Computed values

With r²SCAN, we obtain for YPdSn3 (space group I4mm) an electrons per atom (filled shells, Y 4d) of 2.0, a band centre from the Fermi level (filled shells, Y 4d) of -2.55 eV, an electrons per atom (filled shells, Pd 4d) of 9.3, a band centre from the Fermi level (filled shells, Pd 4d) of -4.16 eV, an electrons per atom (filled shells, Sn 5s) of 1.5 and a band centre from the Fermi level (filled shells, Sn 5s) of -7.61 eV.
With r²SCAN, we obtain for Co7Mn9 (space group Pm-3m) an electrons per atom (filled shells, Mn 3d) of 5.7, a band centre from the Fermi level (filled shells, Mn 3d) of -2.33 eV, an electrons per atom (filled shells, Co 3d) of 7.9 and a band centre from the Fermi level (filled shells, Co 3d) of -1.80 eV.
With r2SCAN+rVV10, we obtain for Sn2BiTl3Te6 (space group C2/m) an electrons per atom (filled shells, Sn 5s) of 1.7, a band centre from the Fermi level (filled shells, Sn 5s) of -6.45 eV, an electrons per atom (filled shells, Sn 5p) of 2.1, an electrons per atom (filled shells, Te 5s) of 1.8, a band centre from the Fermi level (filled shells, Te 5s) of -11.01 eV and an electrons per atom (filled shells, Te 5p) of 4.3.
With r2SCAN+U+rVV10, we obtain for K2Fe2O(C2O4)2Cl2·4H2O (space group Fdd2) an electrons per atom (filled shells, K 3p) of 6.0, a band centre from the valence band top (filled shells, K 3p) of -10.69 eV, an electrons per atom (filled shells, Fe 3d) of 5.7, a band centre from the valence band top (filled shells, Fe 3d) of -5.20 eV, an electrons per atom (filled shells, H 1s) of 0.4 and a band centre from the valence band top (filled shells, H 1s) of -6.50 eV.
Calculations on YGeSbO5 (space group Pbca) with r²SCAN yield an electrons per atom (filled shells, Y 4d) of 1.1, a band centre from the valence band top (filled shells, Y 4d) of -3.43 eV, an electrons per atom (filled shells, Ge 4s) of 0.5, a band centre from the valence band top (filled shells, Ge 4s) of -7.50 eV, an electrons per atom (filled shells, Ge 4p) of 1.0 and a band centre from the valence band top (filled shells, Ge 4p) of -4.54 eV.
With r²SCAN, we obtain for IrMnAgO6 (space group P-31c) an electrons per atom (filled shells, Ag 4d) of 9.5, a band centre from the Fermi level (filled shells, Ag 4d) of -2.79 eV, an electrons per atom (filled shells, Mn 3d) of 4.8, a band centre from the Fermi level (filled shells, Mn 3d) of -3.76 eV, an electrons per atom (filled shells, Ir 5d) of 6.1 and a band centre from the Fermi level (filled shells, Ir 5d) of -5.29 eV.
Calculations on Rb4Pt2AsP (space group Amm2) with r2SCAN+rVV10 yield an electrons per atom (filled shells, Rb 4p) of 6.0, a band centre from the Fermi level (filled shells, Rb 4p) of -12.41 eV, an electrons per atom (filled shells, Pt 5d) of 9.1, a band centre from the Fermi level (filled shells, Pt 5d) of -2.65 eV, an electrons per atom (filled shells, As 4s) of 1.7 and a band centre from the Fermi level (filled shells, As 4s) of -10.28 eV.
Calculations on MgTi4InC2 (space group P-6m2) with r²SCAN yield an electrons per atom (filled shells, C 2p) of 3.4 and a band centre from the Fermi level (filled shells, C 2p) of -3.47 eV.
With r2SCAN+rVV10, we obtain for C14H14N4O6 (space group P-1) an electrons per atom (filled shells, N 2p) of 3.7 and a band centre from the valence band top (filled shells, N 2p) of -6.17 eV.
Calculations on C10H28Cl4P4Si (space group P-1) with r2SCAN+rVV10 yield an electrons per atom (filled shells, Si 3p) of 2.2, an electrons per atom (filled shells, C 2p) of 3.6, a band centre from the valence band top (filled shells, C 2p) of -4.79 eV, an electrons per atom (filled shells, P 3p) of 2.9, an electrons per atom (filled shells, H 1s) of 0.6 and a band centre from the valence band top (filled shells, H 1s) of -4.95 eV.
Calculations on Zn2TeS (space group Cm) with r²SCAN yield an electrons per atom (filled shells, S 3p) of 5.2 and a band centre from the valence band top (filled shells, S 3p) of -3.43 eV.
Calculations on Ce4RhBr5 (space group C2/m) with r2SCAN+U yield an electrons per atom (filled shells, Br 4p) of 5.3 and a band centre from the Fermi level (filled shells, Br 4p) of -4.88 eV.